DFT results

The reaction O-H* + AlMe3 → O-AlMe2* + CH4 (first ligand exchange) on α-quartz SiO2(0001) with 9.7 geminal silanols per nm² (1.44 nm² cell) was studied in RPBE//r2SCAN+rVV10 (remark: not checked against measurements), where its adsorption energy of the reactant before it reacts (negative values mean binding) equals 0.09 eV, its reaction energy from separated reactants to separated products equals -1.54 eV, its reaction energy ΔE, separated reactants → separated products, at the most favorable site found equals -1.98 eV, its reaction energy ΔE, separated reactants → adsorbed products (before desorption) equals -1.39 eV and its desorption energy of the volatile product equals -0.15 eV. A Zn atom (bonded to 4 O; 3.72 Å from the defect) at an O vacancy holding one H (charge -1; as H on metal; the missing O was bonded to 1 In, 1 Ga and 1 Zn; nearest metals Ga at 1.6 Å, In at 1.9 Å, Zn at 1.9 Å, Ga at 3.2 Å and In at 3.5 Å) in a-InGaZnO4 (cooling rate 3 K/ps) was studied in HSE06 on r2SCAN geometries (remark: such values missed their lab check; a learned potential made the glass; metals trap two of the electrons, and in HSE06 such forms are almost never as stable as charge +1; includes a lasting rearrangement of the glass), where its C_Q(⁶⁷Zn) equals -35.5 MHz.